DFT results

Calculations on Se on P's site next to a vacancy of In in zinc-blende InP (F-43m) (charge -1, spin 1/2, about Cs symmetry, nucleus: Se with 3 In at 2.64 to 2.66 Å, part of the defect, 4.17 Å from the atom with the most spin) with r2SCAN on HSE06 geometries (remark: the isotropic part lacks core polarization; in a test radical the isotropic part was over 25% off the all-electron value) yield a ⁷⁷Se isotropic hyperfine constant a_iso of 2.08 MHz and a ⁷⁷Se dipolar hyperfine constant T (A∥ = A_iso + 2T) of 1.69 MHz.
With harmonic transition-state theory on RPBE//rev-vdW-DF2, we obtain for the reaction MoCp(CO)2(NO)* → Mo(CO)2(NO)* + (Cp)* on Mo(110) precovered with 9.1 CO per nm² (slab area 1.75 × 10⁻¹⁴ cm² per cell) (remark: a lower path may have been missed; any barrier to entering the layer is left out; only an estimate, as no saddle converged; may be too fast, as any rise to the separated fragments isn't counted) a log10(reaction probability per collision from the gas) at 300 °C, site blocking by the layer ignored of -25.4.
Calculations on substitutional Co in carbon (C) (Fd3̄m) (charge -2, spin 3/2, about Td symmetry, nucleus: Co with 4 C at 1.78 Å, part of the defect and with the most spin) with PBEsol on HSE06 geometries (remark: not checked against measurements) yield a cobalt-59 electric quadrupole coupling constant eQV_zz/h of 0.00 MHz.
Calculations on initially clean m-WO₃(001) with an adsorbed HF density of 0.9 × 10¹⁴ cm⁻² (periodic surface cell, 1.08 nm² in area) with rev-vdW-DF2//r2SCAN+rVV10 yield a modification-induced vacuum level shift, measured against the potential deep inside the slab of -0.01 eV.
With ωB97M-V//ωB97X-D3(BJ), we obtain for the gas-phase reaction MoCp2 + SiF(OH)(OSiH3)2 → MoH(OSiF(OSiH3)2)Cp2 (second reactant: a molecular model of a silanol beside a fluoride; surface modeled: silica) (remark: not checked against measurements) an enthalpy of reaction at 298 K of -125.1 kJ mol⁻¹, a ΔG_rxn (100 °C, 1 bar) of -38.0 kJ mol⁻¹, a ΔG_rxn (200 °C, 1 bar) of -15.0 kJ mol⁻¹, a ΔG_rxn (300 °C, 1 bar) of 7.8 kJ mol⁻¹ and a ΔG_rxn (400 °C, 1 bar) of 30.4 kJ mol⁻¹.
With DD-RSH-CAM, we obtain for a Sr-on-Al substitution in ordered In₀.₂₅Al₀.₇₅P (P4̄3m) (atomically ordered alloy) (remark: this method missed its lab check on levels) a ZPL of the conduction-band-to-defect transition (initial charge state 0) of 1.78 eV, a relaxation energy E_rel (electron capture, initial charge 0) of 0.25 eV, an average phonon energy ⟨ħω⟩ for electron trapping at a defect of charge 0 of 33 meV, a classical activation energy for non-radiative electron capture by a centre of charge 0 of 2.35 eV, a peak photon energy emitted if electron capture by the 0 charge state is radiative of 1.53 eV and a FWHM at 300 K of the luminescence from electron capture by a centre of charge 0 of 0.28 eV.
With r2SCAN with half a core hole, we obtain for an O atom (neighbours Ga at 1.86 Å (which has 4 O), Ga at 1.87 Å (4 O), Ga at 1.92 Å (4 O); 2.07 Å from the defect) at an O vacancy (charge +2; the missing O was bonded to 3 Ga; nearest metals Ga at 2.1 Å, Ga at 2.2 Å, Ga at 3.0 Å, Ga at 3.1 Å and Ga at 3.3 Å) in a-Ga₂O₃ (spectrum broadened by 1 eV, photon energies calibrated using the experimental ZnO peak) (remark: such values missed their lab check; a learned potential made the glass) an O K-edge absorption onset at a cross section of 0.25 Mb of 533.10 eV, a centroid energy of the O K-edge absorption spectrum between 528 and 548 eV of 539.27 eV, a position of the 1st of 3 absorption peaks at the O K edge of 534.3 eV, an energy of the 2nd of 3 peaks in the O K-edge XANES of 537.3 eV and a hν at O K-edge XAS peak 3 of 3 of 540.1 eV.
With RPBE on rescaled rev-vdW-DF2 geometries, we obtain for one Ti atom filling a monovacancy 0.3 Å beneath the Ru(101̄1) surface (remark: the same calculation in rev-vdW-DF2 missed its lab check on pure metals) a ΔE_sub (Ti from Ti(s), Ru to Ru(s)) of -1.18 eV and a ΔE_seg (this site minus the equivalent site at 4.4 Å depth) of -0.14 eV.
With HSE06, we obtain for an Al-on-Si substitution next to a B-on-Si substitution in beta-silicon nitride (charge -1, spin 1/2, about Cs symmetry, nucleus: N with 1 B at 1.59 Å and 2 Si at 1.73 Å, 2.58 Å from the atom with the most spin, mean of 2 alike) a nitrogen-14 hyperfine interaction tensor eigenvalue closest to zero of 3.14 MHz, an intermediate-magnitude principal value of the ¹⁴N hyperfine tensor of 3.17 MHz, a largest-magnitude principal value of the ¹⁴N hyperfine tensor of 8.42 MHz and a core-polarization contribution to the ¹⁴N isotropic hyperfine coupling constant of -1.51 MHz.
Calculations on a single Co adatom on Cu(100) with a quarter monolayer of S with RPBE (remark: not checked against measurements; the added element's arrangement is assumed) yield an activation energy for adatom hopping along the easiest direction of 1.012 eV.
With DD-r2SCAN, we obtain for a Nb-on-Hf substitution next to a S-on-O substitution in monoclinic hafnium oxide (P2₁/c) (charge-state-specific ground-state geometry) (remark: not checked against measurements) a charge-state transition level (0/−) referenced to the VBM of 4.67 eV, a pressure dependence of the (0/-1) level above E_V, d(E_T − E_V)/dP of 20 meV/GPa and a pressure coefficient of the (0/-1) transition level relative to the conduction band, as depth below the CBM of -12 meV/GPa.
With RPBE, we obtain for Rh₂Si (Pnma) (Co₂Si-type cell with c > a > b, [010] shear loading on (101), otherwise stress-free) a Cauchy shear stress at 1.4% shear strain of 1.46 GPa, a Cauchy shear stress at 3.5% shear strain of 3.60 GPa, a Cauchy shear stress at 7% shear strain of 6.77 GPa, a Cauchy shear stress at 10.5% shear strain of 8.94 GPa, a Cauchy shear stress at 12.2% shear strain of 9.38 GPa and a Cauchy shear stress at 14% shear strain of 9.43 GPa.
Calculations on an F atom (bonded to C; one of 6 alike) of intact adsorbed hexafluoroacetylacetone (enol) on bare Si(100) p(2×2) surface with tilted dimers (coverage = 0.85/nm2) with HSE06 ΔSCF on r2SCAN+rVV10 geometries (remark: not checked against measurements) yield a F 1s chemical shift relative to F bonded to C in gas-phase Hhfac, mean over 6 alike atoms of -1.46 eV.
With r2SCAN on HSE06 geometries, we obtain for a Ga-on-Zr substitution next to a Nb-on-Zr substitution in monoclinic zirconia (P2₁/c) (charge -1, spin 1/2, about C1 symmetry, nucleus: Nb with 7 O at 1.99 to 2.28 Å, part of the defect and with the most spin) a ∫(ρ↑ − ρ↓) dV over the atom's Voronoi cell of 0.730 electrons.
Calculations on the reaction Si-N + H2S → Si-SH + H-N of one molecule with one Si-N bond in Si₂N₂O (amorphous) (one representative bond, length 1.69 Å, reacting Si center with 3 N and 1 O neighbors, departing N with 3 Si at 121° and 139° relative to the bond) with rev-vdW-DF2 on r2SCAN+rVV10 geometries (remark: not checked against measurements; a learned potential made the glass; other bonds change too) yield a pre-reactive complex energy relative to the separated reactants (free molecule and empty glass) of 2.72 eV.
With r2SCAN ΔSCF on r2SCAN+rVV10 geometries, we obtain for a C atom (in C2H6Ga; bonded to 3 H and Ga; one of 2 alike) of the adsorbed product of the step Ge-H* + GaMe3 → Ge-GaMe2* + CH4 on 2×1-reconstructed Ge(100) slab with both atoms of every dimer singly H-terminated (coverage = 0.78/nm2) (remark: its lab check passed, but had no case like this; the product may have lower forms) a C 1s binding energy (referenced to the vacuum level of the adsorbate-free surface, calibrated to one measured line) of 288.40 eV.
Calculations on interstitial oxygen near the interface between amorphous Al₂O₃ and bixbyite In₂O₃(001) (a-Al₂O₃ side, 0.4 Å from interface 2, nearest neighbors 2 Al and 1 In (q = +2), 4 Al (q = -2)) with HSE06 (remark: one site in one model; the glass itself may hold the carrier; the defect moves or rebonds away from this site; its depth differs with its charge; a lower state of another sort isn't counted; this method missed its lab check) yield a +2/+1 ionization level above the VBM of bixbyite In₂O₃ of 0.48 eV, a transition level below conduction band of bixbyite In2O3 (+2/+1) of 2.12 eV, a defect level (+2/+1) above E_V of a-Al₂O₃ of 0.09 eV and an energy from the +2/+1 transition level up to the amorphous Al₂O₃ CBM of 5.34 eV.
Calculations on a Zn atom (neighbours O at 1.89 and 1.92 Å; nearest metal Zn at 2.45 Å; 2.24 Å from the defect) with the most spin in its sphere at an O vacancy holding one H (charge 0; as H on metal; the missing O was bonded to 1 In and 2 Zn; nearest metals Zn at 1.5 Å, Zn at 2.2 Å, In at 2.3 Å, Ga at 3.0 Å and Zn at 3.4 Å) in reduced-density amorphous InGaZnO₄ (ρ = 5.53 g cm⁻³) with LAK on r2SCAN geometries (remark: a learned potential made the glass; it may ionize in a larger cell; this form is never the stable one in HSE06) yield a s-orbital spin population in the atom's PAW sphere of 0.101 electrons, a p-projected spin density integrated over the atomic PAW sphere of 0.069 electrons and a d spin density integrated over the atom's PAW sphere of -0.001 electrons.
With HISS + transition-state theory with r2SCAN prefactors, we obtain for interstitial Cl in amorphous In-Ga-Zn-O with an In:Ga:Zn atomic ratio of 4:1:1 (average over sites) (remark: a learned potential made the glass; not checked against measurements; a lower hop is often missed; one hop doesn't show how mobile it is) a log10 of the lowest-barrier hop rate per second, charge -1, Cl moving to another site, at 100 °C of -9.8, a log10 of the lowest-barrier hop rate per second, charge -1, Cl moving to another site, at 250 °C of -3.1 and a log10 of the lowest-barrier hop rate per second, charge -1, Cl moving to another site, at 400 °C of 0.5.
Calculations on a Ca-on-Al substitution next to a Si-on-Al substitution in alpha-alumina (R3̄c) (charge -1, spin 1/2, about C1 symmetry, nucleus: Si with 3 O at 1.67 to 1.75 Å, part of the defect and with the most spin) with r2SCAN on HSE06 geometries (remark: this charge is never the stable one; the isotropic part lacks core polarization) yield an isotropic hyperfine constant a(²⁹Si) of -2453 MHz and an axial spin-dipolar term b of the ²⁹Si A-tensor (A∥ = a_iso + 2b) of -48.1 MHz.
Calculations on a Bi-on-As substitution in arsenic triselenide (As₂Se₃) (C2/m) (Wyckoff letter i, multiplicity 4, bonded to 3 Se, mean bond length 2.47 Å) with HSE06 yield a closest bismuth–selenium distance, charge state 0 of 2.68 Å and an off-center displacement of Bi (charge state 0) of 0.31 Å.
Calculations on a Cl atom (bonded to P; one of 3 alike) of intact adsorbed PCl3 on bare CoSi2(111), ending in a Si-Co-Si trilayer (coverage 0.91 per nm²) with r2SCAN ΔSCF on r2SCAN+rVV10 geometries (remark: its lab check passed, but had no case like this; at best metastable, as a reacted form is lower) yield a Cl 2p3/2 BE (vs. E_F, one-point calibration to experiment) of 199.01 eV.
With B3LYP-D4/C-PCM, we obtain for the first transition state in the aqueous cleavage of the Si-O bond of Si(OH)3-OH by H3PO4 (no further explicit waters, etchant at 1 mol/L, associative path; at this point: Si-O forms and H transfer) a length of the Si–O bond to the leaving group of 1.691 Å, a magnitude of the imaginary vibrational frequency of 382 1/cm, a forming Si–O bond distance of 1.953 Å and a ∠(forming bond, bond to LG) of 172 °.
Calculations on an O atom (bonded to 1 Ga and 2 Zn; 3.91 Å from the defect) at an O vacancy holding one H (charge +1; as H on metal; the missing O was bonded to 2 Ga and 1 Zn; nearest metals Ga at 1.7 Å, Zn at 3.0 Å, Ga at 3.0 Å, Ga at 3.2 Å and Ga at 3.5 Å) in a-Ga-Zn-O (cation ratio Ga:Zn = 2:1) with HSE06 on r2SCAN geometries (remark: such values missed their lab check; a learned potential made the glass; includes a lasting rearrangement of the glass; the sign means little, as η is near 1) yield a ¹⁷O NMR quadrupolar coupling parameter C_Q of 4.12 MHz.